At the r²SCAN-D4//ωB97X-D3(BJ) level, F⁻ production by DEA to gas-phase AlF(OH)2 with Al(OH)2 as the neutral fragment (remark: not checked against measurements) shows a 0 K thermochemical threshold energy of 3.30 eV.
According to ωB97M-V//ωB97X-D3(BJ), the reaction NbOBr2(g) + e⁻ → NbBr2⁺(g) + O(g) + 2e⁻ (remark: not checked against measurements) has a 0 K thermochemical threshold energy of 15.16 eV.
At the PBE0-D3(BJ)//ωB97X-D3(BJ) level, the gas-phase ion-pair formation e⁻ + SF4Cl → SF4⁺ + Cl⁻ + e⁻ (remark: not checked against measurements) shows a 0 K thermochemical threshold energy of 8.45 eV.
At the r²SCAN-D4//ωB97X-D3(BJ) level, the gas-phase ion-pair formation e⁻ + Al(EtCp)Me → AlMe⁺ + EtCp⁻ + e⁻ (remark: not checked against measurements) shows a 0 K thermochemical threshold energy of 8.13 eV.
At the B2GP-PLYP-D3(BJ)//ωB97X-D3(BJ) level, F⁻ production by DEA to gas-phase GeHF3 with GeHF2 as the neutral fragment (remark: not checked against measurements) shows a 0 K thermochemical threshold energy of 2.12 eV.
At the ωB97M-V//ωB97X-D3(BJ) level, the gas-phase dissociative ionization e⁻ + i-C3F7I → CF3CFI⁺ + CF3 + 2 e⁻ (parent molecule: heptafluoro-2-iodopropane) shows a 0 K thermochemical threshold energy of 12.38 eV.
According to B2GP-PLYP-D3(BJ)//ωB97X-D3(BJ), the formation of the CHF2CH2CF2⁺/F⁻ ion pair in electron collisions with free CF3CH2CHF2 molecules (parent molecule: 1,1,1,3,3-pentafluoropropane) (remark: not checked against measurements) has a 0 K thermochemical threshold energy of 9.94 eV.
According to PBE0-D3(BJ)//ωB97X-D3(BJ), the gas-phase dissociative electron attachment e⁻ + SiH2Et → SiH2 + C2H5⁻ (remark: not checked against measurements) has a 0 K thermochemical threshold energy of 3.11 eV.